Calculated properties

Compound, Symmetry, Case, Method, Electron work function [eV], experimental value
monoclinic Cu2Sc5(201) slab, "C2/c, monoclinic", -, DFT-r2SCAN, 3.40, -
rhombohedral ZrKS2(0001) slab, "R-3m, rhombohedral", -, DFT-r2SCAN, 2.18, -
cubic GaMo6Ge(221) slab, "Pm-3, cubic", -, DFT-r2SCAN, 4.15, -
Ti4MoN4, I4/m, (310) surface, DFT-r2SCAN, 3.03, -
orthorhombic AlSr2Ge3(101) slab, "Pnma, orthorhombic", -, DFT-r2SCAN, 3.10, -
orthorhombic CuCo3Dy3(010) slab, "Cmcm, orthorhombic", -, DFT-r2SCAN, 3.27, -
hexagonal RuV3Zr2(10-10) slab, "P63/mmc, hexagonal", -, DFT-r2SCAN, 3.71, -
cubic IrCr3(110) slab, "Pm-3n, cubic", -, DFT-r2SCAN, 4.04, -
tetragonal Pr3Si2(111) slab, "P4/mbm, tetragonal", -, DFT-r2SCAN, 3.46, -
cubic TlNd3N(110) slab, "Pm-3m, cubic", -, DFT-r2SCAN, 2.39, -
cubic WBaO3(110) slab, "Pm-3m, cubic", -, r2SCAN+rVV10, 3.38, -
tetragonal Ta2Ge(101) slab, "I4/mcm, tetragonal", -, DFT-r2SCAN, 4.06, -
Sc2N, R-3m, (0001) surface, DFT-PBEsol, 4.32, -
Ba3InN, C2/m, (110) surface, DFT-r2SCAN, 2.53, -
orthorhombic GaNi2Y(201) slab, "Pnma, orthorhombic", without spin polarization, r2SCAN+rVV10, 3.78, -
orthorhombic MoTaN2(012) slab, "Pmmn, orthorhombic", -, DFT-r2SCAN, 4.28, -
hcp Zn(11-20) slab, "P63/mmc, hexagonal", -, r2SCAN+rVV10, 4.23, Zn (P63/mmc): work function 4.33 eV (polycrystal or average over low-index faces)
hexagonal Re2Hf(10-12) slab, "P63/mmc, hexagonal", -, DFT-r2SCAN, 4.24, -
Fe10AlB3, Fm-3m, (111) surface, DFT-r2SCAN, 4.06, -
MnFe4Ga, P-1, (011) surface, DFT-r2SCAN, 4.17, -
Tc2Fe3Al4, P-3m1, (10-10) surface, DFT-r2SCAN, 4.26, -
hexagonal Ru3Cr(10-10) slab, "P63/mmc, hexagonal", -, DFT-r2SCAN, 4.56, -
HfPd, Cmcm, (001) surface, DFT-r2SCAN, 4.11, -
MgPd2Sn2, Pmmn, (101) surface, DFT-r2SCAN, 4.44, -
orthorhombic CoTbGe(101) slab, "Pnma, orthorhombic", -, DFT-r2SCAN, 2.99, -
tetragonal Pd4RbS2(111) slab, "P42/mnm, tetragonal", -, DFT-r2SCAN, 3.60, -
hexagonal Sn4Zr3Er2(11-22) slab, "P63/mcm, hexagonal", -, DFT-r2SCAN, 3.88, -
Co2PdNb4S12, C2/m, "(40-1) surface, no spin", DFT-r2SCAN, 5.96, -
tistarite (Ti2O3), -, (01-12) face, r2SCAN+rVV10, 2.95, "Ti2O3 (R-3c): work function 3.9 eV (single crystal, (10-12) face, UHV cleaved)"
orthorhombic PrGeBi(111) slab, "Cmcm, orthorhombic", -, r2SCAN+rVV10, 3.80, -
tetragonal Y4As2O(100) slab, "I4/mmm, tetragonal", -, r2SCAN+rVV10, 3.07, -
tetragonal Mn3Si4(110) slab, "I4/mmm, tetragonal", -, DFT-r2SCAN, 4.39, -